## TiO₂ in the amorphous state, reaction Ti-O + NH3 → Ti-NH2 + H-O of one molecule with one Ti-O bond, attack on Ti bonded to 5 O, cleaving one typical 1.82 Å bond to O that bridges 2 Ti at 146°
r²SCAN+rVV10 results
remark: this method missed its lab check on reaction energies; a learned potential made the glass; other bonds change too; the search is unsure in glasses with a metal; the attacked bond doesn't fully break
free energy of reaction (each gas at 1 bar, 25 °C): 2.00 eV
free energy of reaction (each gas at 1 bar, 400 °C): 2.66 eV
free energy of reaction (each gas at 1 bar, 900 °C): 3.50 eV

## β-Si3N4(0001) with 6.0 OH and 6.0 NH per nm², ordered monolayer of the aminosilane C12H29NSi (O-H* + R-SiMe2(NMe2) → O-SiMe2R* + HNMe2, R = octyl), 2 molecules per nm², 1 per cell
optB88-vdW on rev-vdW-DF2 geometries results
remark: not checked against measurements
reaction energy per molecule (from the uncoated surface and the gas, negative if favourable): -1.67 eV

## alpha-quartz silicon dioxide, Al_Si-Al_Si associate, charge -1, spin 1/2, about C1 symmetry, nucleus: Si with 4 O at 1.58 to 1.62 Å, 3.47 Å from the atom with the most spin
r²SCAN on HSE06 geometries results
net spin on the atom (in its Voronoi cell): 0.000 electrons

## clean molybdenum (110) surface, MoOF4 adsorbed on a full inhibitor layer of butanethiol (bound by BuSH → C4H9S* + ½ H2; 5.9 per nm²), less one molecule per cell,, supercell area of 1.54 nm²
r²SCAN+rVV10 results
remark: it binds more strongly between the inhibitors; the adsorbed precursor is ionized, so this holds only at about one per cell
shortest distance from the molecule's F to an inhibitor's H: 2.19 Å
height of the precursor's Mo above the undisturbed layer's top heavy atom: 0.7 Å
net Bader charge of the adsorbed molecule: -0.79 e